First-principles data

Si-Ge bond breaking by F⁻(aq) in SiGe modeled as a SiH(GeH3)F-GeH3 cluster, extra explicit waters: 3, etchant: 1 M, mechanism: associative
functional: PBE0-D3(BJ)/SMD//B3LYP-D4
remark: this method missed its lab check; no saddle was found, so a constrained structure stands in for it; in ωB97M-V/SMD it lies below a neighboring minimum, so is no barrier from that side
ΔG‡(TS1) vs. separated reactants (Si–F formation, 25 °C): 32.2 kJ mol⁻¹

a-InGaZnO4 at a low density of 4.75 g/cm³, O atom (bonded to 2 In and 1 Zn; 3.17 Å from the defect) at interstitial H (charge -1; as H on metal; nearest metals In at 1.7 Å, Zn at 3.2 Å, Ga at 3.4 Å, Ga at 3.7 Å and Zn at 3.8 Å)
functional: HSE06 on r2SCAN geometries
remark: such values missed their lab check; a learned potential made the glass; usually not the lowest form at this charge
C_Q(¹⁷O): 5.45 MHz